Computed values

[RPBE] yttrium monosilicide (YSi) (Cmcm), pair made of an interstitial O atom and a Si monovacancy (remark: not checked against measurements): ΔEf relative to the most stable O site (Y-rich limit set by E_f = 0 for a native defect) = 0.00 eV, ΔEf relative to the most stable O site (Si-rich limit set by E_f = 0 for a native defect) = 2.32 eV, relative formation energy of O (most stable site = 0) at chemical potentials midway between the two limits = 0.71 eV
[HSE06 on r2SCAN geometries] amorphous In-Zn oxide (In:Zn = 1:5), O atom (bonded to 2 In and 2 Zn; 2.96 Å from the defect) at an O vacancy holding two H (charge 0; as two H on metals; the missing O was bonded to 4 Zn; nearest metals Zn at 1.7 Å, Zn at 2.0 Å, Zn at 2.1 Å, Zn at 2.6 Å and In at 3.1 Å) (remark: such values missed their lab check; a learned potential made the glass): ¹⁷O quadrupole coupling constant (C_Q) = 2.28 MHz
[rev-vdW-DF2] bare tetragonal SrTiO3(001), SrO-ended, ordered monolayer of the phosphonic acid C12H27O3P (R-PO(OH)2 → RPO3H* + H*, R = dodecyl, H* on a surface anion), surface density 3.3 molecules per nm², 1 in each cell (remark: this kind of calculation missed its lab check; such tilts were far too large; protons moved, so the layer isn't quite the equation's product; includes a rearrangement of the surface): tail tilt angle θ from the surface normal = 55 °
[r2SCAN+rVV10] β-ZrF4(-111), ligand transfer F* + BBr3 → Br* + BFBr2, which hands Br to a top Zr atom (originally bonded to 6 F), 1.80 nm² cell: ZPE correction to the activation energy from the adsorbed state = -0.01 eV, ΔZPE of the transition state relative to the separated reactants = 0.00 eV, ΔZPE_ads (before reaction) = 0.01 eV, ZPE correction to the reaction energy (separated reactants → separated products) = 0.02 eV
[binary-encounter-Bethe (BEB) theory on G0W0 levels//ωB97X-D3(BJ)] gaseous InH2(NMe2), name: (dimethylamido)dihydridoindium (remark: not checked against measurements): electron ionization (EI) cross-section peak energy = 74 eV
[r2SCAN] Be-Ti codoped zincblende AlN with 12.5% and 12.5% of the cations replaced, respectively, relaxed lattice parameters and positions (zero stress), one Al36Be6Ti6N48 SQS, no configurational averaging (remark: the same calculation in HSE06 missed its lab check): calculated band gap (counting any defect levels) = 2.57 eV
[r2SCAN on r2SCAN+rVV10 geometries] clean RuAl(110), surface Al atom (bonded to 6 Ru and 3 Al, and to C and 2 Co of the adsorbate; level with the adsorbate-free surface's top heavy atom) beside intact adsorbed dicobalt hexacarbonyl tert-butylacetylene, coverage 1.00 × 10¹⁴ cm⁻² (remark: partly dissociated, with a bond stretched by over 18%; at best metastable, as a reacted form is lower): Al Bader charge (ground state) = 2.04 e, Bader charge of Al with the core hole (hole charge included) = 0.65 e
[PBEsol on r2SCAN+rVV10 geometries] shorted metal-ferroelectric-metal structure of Pca2_1 Hf0.5Zr0.5O2(001) with Mo(110) as top and bottom electrodes, abrupt-interface single-domain slab with 8 cation planes, ordered cation arrangement, film lattice imposed in plane on bcc Mo, zero of polarization at cubic fluorite, 1/2 N inserted at the top interface per topmost cation, P toward the top electrode (remark: not checked against measurements): Δ(E_CBM − EF) at the top interface relative to the stoichiometric termination = 0.21 eV
[r2SCAN+rVV10] bare Ru(0001), loss peak (mostly the C-H stretch of CH3 bonded to N; the 3rd highest in wavenumber of 3 such) in the infrared difference spectrum (after less before, reacting groups only, field normal to the surface, 20 cm-1 line width) of the step NMe2* → NMe* + CH3* (earlier: NMe2 is adsorbed alone), 1.0 nm² cell (remark: not checked against measurements; the product may have lower forms): loss of infrared intensity per cell, expressed as that of a single line of equal height = 10 km/mol
[G0W0@ωB97X-D3(BJ)//ωB97X-D3(BJ)] gaseous AlH2(CF3), name: dihydrido(trifluoromethyl)aluminium: EB of occupied level 1 (numbered from the HOMO, degenerate levels grouped) = 11.7 eV
[HSE06-D3(BJ)//r2SCAN+rVV10 with a CCSD(T) cluster correction] α-quartz SiO2(10-10) with a vicinal silanol density of 7.6 nm⁻², etch step (*O)2SiF2 + HF(g) + HF(g) → (*O)SiF3 + *OH + HF(g) (HF breaking the Si-O back bond, with a second HF as the proton's relay; once the site has reacted with 1 HF), simulation box with 1.31 nm² in-plane area (remark: not checked against measurements; a better way to the gas may need less): desorption energy of the gas-phase product = 0.23 eV
[HSE06 on r2SCAN geometries] In-Ga-Zn oxide (amorphous, 1:3:6 metal atomic ratio), O atom (bonded to 1 Ga and 3 Zn; 3.71 Å from the defect) at an O vacancy (charge 0; the missing O was bonded to 1 Ga and 2 Zn; nearest metals Zn at 1.3 Å, Ga at 1.6 Å, Ga at 2.8 Å, Zn at 2.9 Å and Zn at 3.4 Å) (remark: such values missed their lab check; a learned potential made the glass): ¹⁷O quadrupole coupling constant (C_Q) = 5.94 MHz